Simulation summary

a shorted capacitor of polar (Pca21) Hf0.5Zr0.5O2 (001) between TiN(110) electrodes, 8 cation planes thick, ordered alloy, rock-salt TiN strained to fit the film, abrupt single-domain model, polarization counted from cubic fluorite, at the interface that the polarization points toward by r2SCAN+rVV10 (remark: not checked against measurements; the film reconstructed here) => areal density of contacts from the film's Hf to the electrode's N 5.0 per nm², shortest length of contacts from the film's Hf to the electrode's N 2.14 Å, mean length of contacts from the film's Hf to the electrode's N 2.29 Å, areal density of contacts from the film's Zr to the electrode's Ti 15.1 per nm², shortest length of contacts from the film's Zr to the electrode's Ti 2.76 Å, mean length of contacts from the film's Zr to the electrode's Ti 3.25 Å